{"formula": "amorphous SiO2 with 4.1 OH per nm²", "case": "MoCl5 adsorbed on a full inhibitor layer of pinacolborane (bound by HBpin + H* → BC6H12O2* + H2; 2.8 per nm²), 1.45 nm² cell, gas at 10 Pa", "xc": "transition-state theory on optB88-vdW//r2SCAN+rVV10", "remark": "not checked against measurements; one patch of a glass that a learned potential made; the reference layer relaxed to a lower form; the slab has a lower form; with estimated vibrations", "base-10 logarithm of the equilibrium fractional coverage of the intact adsorbate at 400 °C, without reactions": -7.1}
{"formula": "amorphous InGaZnO₄", "case": "In atom (bonded to 5 O at 2.05 to 2.24 Å), quenched sample no. 1, free of defects", "xc": "HSE06 on r2SCAN geometries", "remark": "such values missed their lab check, which had only other elements; a learned potential made the glass", "nuclear quadrupole interaction constant C_Q(¹¹⁵In) [MHz]": 269}